Calculations on Ca4Pt2Pd [R-3m] with SevenNet-0 (machine-learned potential) (remark: without LO-TO splitting) yield a highest-frequency Γ mode without LO–TO splitting of 205 cm^-1.